First-principles data

| Formula | Space group | Functional | Remark | ω_max(Γ) [1/cm] |
|---|---|---|---|---|
| Cs₂Co₃S₄ | #72 | DFT (r2SCAN) | without LO-TO splitting | 324 |